Calculated properties

1. In3Cd2ZnP3Se3 [#8]: PET-MAD-S 1.6 (machine-learned potential) Voigt–Reuss–Hill shear modulus 24.42 GPa, Young's modulus (Voigt–Reuss–Hill average) 64.28 GPa, maximum phonon frequency at Γ (simulation cell) 340.4 cm^-1, ΔH_mix relative to CdInPSe (R3m) and ZnInPSe (R3m) -1.676 meV per atom, Poisson's ratio (Hill) 0.316, speed of sound (longitudinal, polycrystalline) 4.220 km s⁻¹
2. Nb4SrLi3O12 [#204], neutral antisite strontium on the lithium sublattice, 40-atom host supercell: DFT-PBEsol mean density of states in a window of roughly ±0.4 eV centred on E_F 0.175 states/eV per atom
3. Al4Co2Fe [#139], neutral antisite cobalt on the aluminum sublattice, 28-atom host supercell: DFT-PBEsol mean outward displacement of first-shell atoms from the defect site -0.024 angstrom, greatest distance moved by any host atom 0.075 angstrom
4. VNb3B4 [#7]: DFT-PBEsol calculated bandgap 0.0 eV